First-principles data

PW91+SOC predicts that a (110) slab of CsCl-type HfRu (13.6 Å film) has a density of states within about 0.2 eV of the Fermi energy of 0.537 states/eV per atom.
PET-MAD-S 1.6 (machine-learned potential) gives a neutral C interstitial in Al7Mo (space group Pm-3) (32-atom cell, from the pure elements) an energy of formation of 1.32 eV.
DFT (PBE) predicts that an oxygen substitutional on nitrogen (site 2 of 2) in beta-silicon nitride (space group P63/m) (1 in 16) has an energy of substitution of 1.03 eV.
SevenNet-l3i5 (machine-learned potential) gives a (11-20) slab of ordered Mg0.5Zn0.5O (space group R3m) (4.9 Å film) a specific surface energy of 1.11 J/m2.
PET-OMat-S (machine-learned potential) gives NiAg2Al3 (space group P4/mmm) a C44 of 20.91 GPa, a νH of 0.386, a longitudinal sound velocity vl (polycrystalline) of 4.573 km s⁻¹, an aggregate shear-wave velocity VS of 1.967 km s⁻¹ and a θD from the mean sound velocity of 267.8 K.
DFT (r2SCAN) predicts that K4Na4O2ICl3 (space group Amm2) has a ρ of 2.222 g/cc, a mean distance to the closest neighbouring atom of 2.468 Å, an a-axis lattice constant of 7.361 Å, a unit cell dimension b of 7.342 Å, a unit-cell parameter c of 14.20 Å and a ⟨dNN⟩ for I of 2.867 Å.
DFT (r2SCAN) predicts that a (100) slab of PbSrNb2O6 (space group I-42m) (11.5 Å film) (remark: doubtful: it includes the strain energy of another functional's geometry) has a specific surface energy of 1.12 J/m2.
DFT (PBEsol) predicts that GeBiSbTe4 (space group R3m) (remark: doubtful) has an electron effective mass m* of 0.13 m0.
DFT (PBE) gives a (010) slab of Al6As5P (space group Cm) (6.0 Å film) a mean distance to the closest neighbouring atom of 2.433 Å, an extent of the slab's atomic coordinates along the surface normal of 4.476 Å and a minimum nearest-neighbour distance of 2.399 Å.
DFT (PBE) predicts that In substituting for Hf in HfSnO4 (space group P-421m) (1 in 4) has a calculated largest spacing between adjacent energy levels near the Fermi level of 2.324 eV and a calculated HOMO-LUMO energy gap ΔEHL of 0.000 eV.
DFT (LDA) predicts that the (11-20) surface of SnSi3C4 (space group P3m1) (6.4 Å film) has an ionization energy of 5.39 eV.
rev-vdW-DF2 predicts that a sheet of Ge2C3 (space group R3m) (2 layers) (remark: doubtful) has a cleaving energy of 0.47 J/m2.